DFT results

Calculations on a single O atom bound to the Rh(111) slab already carrying 1.9 C2H5C5H4 fragments per nm² (periodic surface cell of 1.57 square nanometres) with optB88-vdW//rev-vdW-DF2 (remark: the same calculation in rev-vdW-DF2 missed its lab check on clean surfaces) yield a formation energy w.r.t. H$_2$O(g) + H$_2$(g) of 0.20 eV.
With HSE06 (relaxed in HSE06), we obtain for a substitutional fluorine impurity (F_O) in amorphous In-Ga-Zn-O of composition In:Ga:Zn = 5:1:6 (E$_F$ = E$_{CBM}$, chemical potentials from ½F$_2$ and ½O$_2$, O site with bonds of 1.90 Å to Ga, 1.97 and 2.12 Å to Zn and 2.11 Å to In before substitution) (remark: a learned potential made the glass; not checked against measurements; one site in one model; includes a lasting rearrangement of the glass) a formation energy in charge state -1 of 1.11 eV.
Calculations on H* on Ru(0001) with 13.8 pre-adsorbed H* per nm² (periodic surface cell of 1.02 square nanometres) with rev-vdW-DF2 (remark: this method missed its lab check on clean surfaces) yield a ΔE$_f$ (vs. H$_2$(g)) of -0.50 eV and a weakening of adsorption relative to the clean surface (positive if weaker) of 0.12 eV.
With optB88-vdW//rev-vdW-DF2, we obtain for TiBr/C54-TiSi$_2$(111) (Si-terminated) (remark: the same calculation in rev-vdW-DF2 missed its lab check) a formation energy relative to Ti(s), HBr(g) and H$_2$(g) of -2.53 eV.
Calculations on O interstitial in amorphous Ga-Zn-O (Ga:Zn = 1:1) (site with a peroxide configuration at q = 0, one O bonded to two Zn (1.96, 1.98 Å), the other to Ga (1.91 Å) and Zn (2.17 Å), E$_F$ at the CBM, referenced to ½O$_2$) with r²SCAN (remark: a learned potential made the glass; not checked against measurements, and a related check on crystals missed; one site in one model) yield a formation energy in charge state 0 of 0.75 eV and a formation energy in charge state -2 of -1.43 eV.
Calculations on Al(iPr-amd)I adsorbed on Al/Ni-terminated NiAl(110) (iPr-amd: N,N'-diisopropylacetamidinate) with rev-vdW-DF2 (remark: this method missed its lab check; a bond is so stretched that an adsorbate may be little more than its pieces; some starts fell apart, so it may be short-lived) yield a ΔE$_f$ (vs. Al(s), CH$_4$(g), NH$_3$(g), HI(g), H$_2$(g)) of 2.74 eV.
Calculations on CH3CHCH adsorbed on Si-terminated CoSi2(111) with optB88-vdW//rev-vdW-DF2 (remark: the same calculation in rev-vdW-DF2 missed its lab check) yield a formation energy w.r.t. CH$_4$(g) + H$_2$(g) of 2.24 eV.
Calculations on a substitutional chlorine impurity (Cl_O) in amorphous In-Ga-Zn-O of composition In:Ga:Zn = 2:1:2 (on O site, pre-defect bond distances 2.01 Å to Zn and 2.08/2.19/2.24 Å to In, E$_C$ − E$_F$ = 0, w.r.t. ½Cl$_2$ and ½O$_2$) with r²SCAN (remark: a learned potential made the glass; not checked against measurements; one site in one model; the ion has left its site, so it's more like an interstitial near a neutral vacancy) yield a formation energy in charge state -1 of 3.27 eV.
Calculations on one H substituting for O in amorphous In-Ga-Zn oxide (In:Ga:Zn = 2:1:3) (mean over sites, E$_F$ = E$_c$, versus ½O$_2$ and ½H$_2$) with HISS (remark: a learned potential made the glass; not checked against measurements; some of its traps are shallow in r2SCAN, and may ionise in a larger cell) yield a formation energy in charge state -1 of 4.49 eV.
With r2SCAN+rVV10//rev-vdW-DF2, we obtain for Ir(CH2CHCCH2)Cp adsorbed on Ir(111) (remark: the same calculation in rev-vdW-DF2 missed its lab check) a formation energy relative to Ir(s), CH$_4$(g) and H$_2$(g) of 8.47 eV.
With HSE, we obtain for Cl-doped amorphous Ga-Zn-O (one Cl_O, Ga:Zn = 5:1) (O site originally coordinated by three Ga at 1.83, 1.84 and 1.92 Å, Fermi level at the CBM, relative to ½Cl$_2$ and ½O$_2$) (remark: a learned potential made the glass; not checked against measurements; one site in one model) a formation energy in charge state +1 of 3.85 eV.
Calculations on SiH2Cl adsorbed on Si-terminated tetragonal MoSi2(112) precovered with 4.0 N(CH3)2 per nm² (periodic surface cell of 1.24 square nanometres) with rev-vdW-DF2 (remark: this method missed its lab check on clean surfaces) yield a formation energy w.r.t. SiH$_4$(g) + HCl(g) + H$_2$(g) of -1.21 eV.